| compound | symmetry | system | method | remark | result |
|---|---|---|---|---|---|
| one K atom on free-standing pristine monolayer 1T-ZrS2 | - | at the transition state for passing through | r²SCAN+rVV10 | - | deformation energy of the sheet 4.34 eV |
| gas-phase abstraction Si(CH3)3(N(CH3)2) + H → Si(CH2)(CH3)2(N(CH3)2) + H2 | - | - | r²SCAN-D4//ωB97X-D3(BJ) | the same calculation in ωB97M-V missed its lab check on activation energies | activation enthalpy at 298 K relative to the separated reactants on the doublet surface 4.6 kJ/mol |
| HfN | Fm3̄m | interstitial Li atom | RPBE on r²SCAN geometries | not checked against measurements | Li defect formation energy (reference: elemental bulk Li) 4.60 eV |
| F_O in a-InGaZnO₄ | - | at an O site originally bonded to Ga at 1.89 Å, Zn at 2.02 Å, In at 2.18 Å | HISS | a learned potential made the glass; not checked against measurements; one site in one model | charge-state transition level (+/-) under the CBM -1.01 eV |
| gas-phase dissociative electron attachment e⁻ + dmap → (CH3)2NCH2C(O)CH3 + H⁻ | - | parent molecule: 1-dimethylamino-2-propoxyl radical | PBE0-D3(BJ)//ωB97X-D3(BJ) | not checked against measurements | 0 K thermochemical threshold energy 0.18 eV |
| gas-phase oxidative addition Ru(C2H5)Cp(CO) + SiH4 → RuH(C2H5)(SiH3)Cp(CO) | - | - | transition-state theory with Eckart tunneling on PBE0-D3(BJ)//ωB97X-D3(BJ) | the same calculation in ωB97M-V missed its lab check on rates; part of the path wasn't followed, so the barrier may be higher; may be far slower at low pressure | common logarithm of the high-pressure limiting rate coefficient in cm³ molecule⁻¹ s⁻¹ at 100 °C -19.3; common logarithm of the high-pressure limiting rate coefficient in cm³ molecule⁻¹ s⁻¹ at 200 °C -17.8; common logarithm of the high-pressure limiting rate coefficient in cm³ molecule⁻¹ s⁻¹ at 300 °C -16.8; common logarithm of the high-pressure limiting rate coefficient in cm³ molecule⁻¹ s⁻¹ at 400 °C -16.1 |
| CNH adsorbed on the Si-terminated NbSi₂(101̄2) surface | - | - | r²SCAN+rVV10//rev-vdW-DF2 | the same calculation in rev-vdW-DF2 missed its lab check | E_form (ref. CH₄(g), NH₃(g), H₂(g)) 1.41 eV |
| unsupported MgO(100) film (NaCl structure, Fm-3m, 8 cation layers) | - | 2×2 cell, with 1 × (3 O replaced by 2 N) on each face per 35 Å² cell | PBEsol on r²SCAN+rVV10 geometries | not checked against measurements | surface energy per unit area (mean of both faces, relative to the crystal and free NH3 and H2O at 0 K) 4.86 J/m²; energy relative to the bulk rock salt (Fm-3m) phase and free NH3 and H2O at 0 K 664.7 meV per cation; total energy change from the clean film per replacement of 3 O by 2 N, with NH₃ uptake and H₂O release (exothermic if negative) 8.446 eV; magnitude of the vacuum-level step across the film 0.00 eV |
| gaseous InF | - | name: indium monofluoride | r²SCAN-D4//ωB97X-D3(BJ) | not checked against measurements | vertical ionization potential 9.93 eV; first adiabatic ionization energy 9.88 eV; vertical electron affinity 0.30 eV; adiabatic electron affinity EA_ad 0.34 eV; vertical detachment energy of the anion 0.37 eV |
| bare TiN(100) | - | N atom (bonded to 3 F, and to Ti of the surface) of intact adsorbed NF3, coverage 0.86 per nm² | r²SCAN ΔSCF on r²SCAN+rVV10 geometries | not checked against measurements; at best metastable, as a reacted form is lower | EB(N 1s) + Φ(adsorbate-free surface) − EB(N 1s of N bonded to 3 F in gas-phase NF₃) -6.35 eV; N 1s BE shift due to initial-state effects, relative to N with bonds to 3 F in NF₃ vapor, with the adsorbate-free surface's WF added 0.31 eV; screening contribution ΔE_scr to the N 1s XPS shift from N with 3 F nearest neighbours in NF₃ vapour, after adding the surface's pre-adsorption work function -6.66 eV |
| Ni(iPr-amd)2 adsorbed on Al/Ni-terminated NiAl(110) | - | iPr-amd: N,N'-diisopropylacetamidinate | optB88-vdW//rev-vdW-DF2 | the same calculation in rev-vdW-DF2 missed its lab check on binding energies | harmonic Gibbs free energy of adsorption at 10 Pa and 200 °C -0.65 eV; harmonic Gibbs free energy of adsorption at 10 Pa and 300 °C -0.29 eV; harmonic Gibbs free energy of adsorption at 10 Pa and 400 °C 0.06 eV |
| gas-phase reaction [GaH3]2 → 2 GaH3 | - | - | CCSD(T)//PBE0-D3(BJ) | not checked against measurements | 298 K dissociation enthalpy 107.3 kJ/mol |
| reaction Rh(hfac)(CO)2(g) + 7/4 O2(g) → Rh(s) + 5/2 CF2O(g) + 1/2 CO2(g) + 4 CO(g) + HF(g) | - | hfac: hexafluoroacetylacetonate | optB88-vdW//rev-vdW-DF2 | this method missed its lab check, putting depositions too far uphill | E_elec(products) − E_elec(reactants) -3.76 eV; reaction free energy ΔG(T = 200 °C, pi = 1 bar for each gas) -8.06 eV; reaction free energy ΔG(T = 300 °C, pi = 1 bar for each gas) -8.88 eV; reaction free energy ΔG(T = 400 °C, pi = 1 bar for each gas) -9.70 eV |
| Ruddlesden-Popper phase Sr₂ZrO₄ | - | stress-free, space group P42/ncm, the ideal Ruddlesden-Popper cell's axes a ≤ b, single domain at 0 K and fixed strain | DFT-PBEsol | - | total (electronic + ionic) dielectric constant along a 27.3; total (electronic + ionic) dielectric constant along b 27.3; static permittivity εc 15.4 |
| amorphous InZnO_x (In/Zn = 1/1) | - | Zn atom (with a share of the trapped electrons; neighbours O at 2.01, 2.03 and 2.04 Å; nearest metal Zn at 2.71 Å; 4.76 Å from the defect) at interstitial H (charge -1; as a hydroxyl; nearest metals In at 2.6 Å, In at 2.7 Å, In at 2.7 Å, Zn at 2.9 Å and Zn at 3.1 Å) | r²SCAN ΔSCF | not checked against measurements; a learned potential made the glass; metals trap two of the electrons, and in HSE06 such forms are almost never as stable as charge +1; includes a lasting rearrangement of the glass; without the cell's charged background, about 0.2 eV higher per unit of positive charge | Zn 2p chemical shift in binding energy, referenced to the average of all Zn sites in the defect-free film 0.21 eV |
| initially bare CoSi2(111), ending in a Si-Co-Si trilayer, after adsorbing 8.2 H per nm² | - | 1.10 nm² cell | r²SCAN+rVV10 | from a provisional projection | pre-modification mean ICOHP of the back bonds to Si that survive, at surface Co that becomes bonded to 1 added H -2.06 eV; mean ICOHP of the intact Co–Si back bonds after modification, for surface Co bonded to 1 added H -1.88 eV |
| vanadium on Hf's site beside a vacancy of S in free-standing monolayer 1T-HfS2 | - | - | DFT-HSE06 | such sites, shapes and spins missed their lab check | N_↑ − N_↓ (q = 0) 3 μ_B; V–S bond length to the nearest neighbor (q = 0) 2.42 Å; Bader net charge on vanadium in charge state 0 1.34 e |
| bare molybdenum(110) | - | reaction SiMe(NMe2)3 → SiMe(NMe2)2* + NMe2* (SiMe(NMe2)3 = tris(dimethylamino)(methyl)silane), 1.12 nm² cell, gas at 10 Pa | transition-state theory on r²SCAN+rVV10 | this method missed its lab check on sticking probabilities; the saddle may be that of another motion | log10 of the site-normalized net reaction rate in s⁻¹ at 150 °C, with competing channels neglected 4.3; log10 of the site-normalized net reaction rate in s⁻¹ at 250 °C, with competing channels neglected 4.2; log10 of the site-normalized net reaction rate in s⁻¹ at 350 °C, with competing channels neglected 4.2; log10 of the site-normalized net reaction rate in s⁻¹ at 450 °C, with competing channels neglected 4.2 |
| 3-atom Ti cluster on α-SiO₂(101) (cristobalite) with a surface F density of 4.9 nm⁻² | - | lowest form found, unreacted with the surface | DFT-PBEsol | the same calculation in r2SCAN+rVV10 missed its lab check; rests on an intact structure that is metastable against reacting with the surface | per-atom dissociation energy of the supported cluster into isolated adatoms 2.79 eV; ΔE for detaching one adatom to infinite separation on the surface 3.51 eV; energy per atom relative to the bulk metal 2.80 eV; cohesive energy per atom of the adsorbed cluster, including its bonding to the surface, vs. free atoms (positive = bound) 3.02 eV |
| Pd₅TlAs | P4/mmm | r2SCAN structure | DFT-HSE06 | - | mean Fermi velocity vF 8.22 ×10⁵ m/s |
| the second transition state in the aqueous cleavage of the Si-N bond of Si(OH)3-N(CH3)2 (a cluster model of SiCN) by acid hydrolysis with H3O⁺ | - | 3 further explicit waters, etchant at 1 mol/L, associative path; at this point: Si-N breaks and 4 H transfers | B3LYP-D4/C-PCM | - | Si–N_LG distance (LG: leaving group) 2.437 Å; imaginary-mode frequency νi (magnitude) 162 cm⁻¹ |
| CH₂CC* dissociation to CHCC* + H* on the NiSi(111) surface exposing both Ni and Si | - | - | r²SCAN+rVV10//rev-vdW-DF2 | the same calculation in rev-vdW-DF2 missed its lab check | activation energy from the adsorbed reactant 0.76 eV |
| phosphosilicate glass with one P to eight Si (modelled as Si32P4O74) | - | one CH4 molecule, at one cell's bottleneck, in a ring of 7 Si, 2 P and 9 O atoms, centred 1.8 Å from the nearest atom of the undisturbed glass, closest contact H to O 2.02 Å, at the transition state | r²SCAN+rVV10 | the glass is a bond-switching model | molecular Bader charge -0.01 e; greatest distance between bonded atoms of the molecule 1.086 Å; maximum displacement d_max of any glass atom 0.99 Å; deformation energy of the glass 0.89 eV |
| third transition state in the aqueous cleavage of the Si-O bond of SiF3-OSiF3 (a cluster model of SiO2) by water | - | 3 further explicit waters, in pure water, associative path; at this point: Si-O breaks and H transfer | ωB97M-V/SMD//B3LYP-D4 | - | WBI of the Si–O bond to the leaving group 0.22; IAO charge on the central Si atom 2.06 e; leaving-oxygen IAO charge -0.96 e |
| m-ZrO₂ | - | La dopant on a Zr site, in its lowest form at each charge | DFT-r2SCAN | not checked against measurements | trace of the relaxation volume tensor for q = -1, EF at the VBM 13.9 Å³; relaxation volume ΔV_rel of the -1 charge state, Fermi energy at the conduction band edge 13.8 Å³; biaxial strain coefficient of the formation energy ((001) plane, tensile strain positive) in charge state -1, Fermi energy at the valence-band maximum -263 meV/%; formation energy change per unit tensile strain under [100] uniaxial stress, q = -1, EF at the valence band maximum -102 meV/% |
| β-Si3N4(0001) with 6.0 OH and 6.0 NH per nm² | - | bis(ethylcyclopentadienyl)ruthenium adsorbed on a full inhibitor layer of (dimethylamino)trimethylsilane (bound by SiMe3(NMe2) + H* → SiC3H9* + C2H7N; 2.0 per nm²), 1.50 nm² cell | transition-state theory on rev-vdW-DF2//r²SCAN+rVV10 | not checked against measurements; the slab has a lower form; with estimated vibrations | common logarithm of k_des in s⁻¹ for the molecularly adsorbed species leaving intact at 150 °C 12.9 |
| gas-phase reaction CF2CCHC(CF2)OH → CF2CCCCF2 + H2O | - | - | rev-vdW-DF2//PBE0-D3(BJ) | the same calculation in ωB97M-V missed its lab check on main-group barriers | ΔH‡ at 298 K for one step 305.9 kJ/mol |
| amorphous InZnO_x (In/Zn = 1/2) | - | O atom (bonded to 1 In and 3 Zn; 2.21 Å from the defect) at interstitial H (charge +1; as a hydroxyl; nearest metals Zn at 2.4 Å, Zn at 2.6 Å, Zn at 2.6 Å, In at 2.7 Å and Zn at 2.8 Å) | LAK on r²SCAN geometries | such values missed their lab check; a learned potential made the glass | ¹⁷O NMR quadrupolar coupling parameter C_Q 2.24 MHz |
| hydroxylated hexagonal-phase La₂O₃ (0001) (OH coverage = 10.0 nm⁻²) | - | reaction O-Hf(C5H5)(NMe2)2* + H2O → O-Hf(C5H5)(NMe2)(OH)* + HNMe2 (co-reactant's ligand exchange; following O-H* + HfCp(NMe2)3 → O-Hf(C5H5)(NMe2)2* + HNMe2; the grafted Hf is bonded to one O and one OH of the surface), 1.20 nm² cell | ωB97M-V//r²SCAN+rVV10 | not checked against measurements; other bonds change too | reaction energy after desorption of the gaseous product, relative to the separated reactants -1.38 eV |
| the gas-phase reaction CH3CN → CH2CN + H | - | - | a collision-limit estimate on PBE0-D3(BJ) with Lindemann falloff | not checked against measurements | log₁₀ kub (s⁻¹), upper bound at T = 300 °C and p(N₂) = 100 Pa -19.8 |
| Si₄₂C₁₀O₆₄ model of amorphous silicon oxycarbide containing 9 at.% carbon and no hydrogen | - | one N2 molecule, at one cell's bottleneck, in a ring of 9 Si and 9 O atoms, centred 2.44 Å from the nearest atom of the undisturbed glass, closest contact N to O 2.56 Å | rev-vdW-DF2 on r²SCAN+rVV10 geometries | not checked against measurements; the glass is a bond-switching model; for the intact gas, which may also react with the glass | permeation activation energy EP (maximum along the most favorable pathway through the glass, measured from the free gas) 0.46 eV; overall diffusion barrier along the optimal minimum-energy path (MEP) through the glass, referenced to the lowest-energy site 0.75 eV |
| dissociation of adsorbed NHN into adsorbed N₂ and H on Ir(211) | - | - | optB88-vdW//rev-vdW-DF2 | not checked against measurements | ΔEr (each adsorbed species calculated separately) -0.96 eV |